DFT results

W₂Se₃S, 2D sheet, in-plane εxx = εyy = +1% / Stillinger-Weber (force field) (remark: without LO-TO splitting) / highest optical phonon frequency at Γ 456 1/cm
MgPbS₂ [Pmmn], +1% uniaxial deformation along [100] / MACE-MPA-0 (machine-learned potential) / cell volume per atom 22.7 A^3/atom
CoNi2Al3 [P21/m] / GGA-PBEsol / formation energy from the elements -0.65 eV atom⁻¹
CsKF2 [R-3m], at 2 GPa / PBE0@PBE / calculated min. direct gap 8.985 eV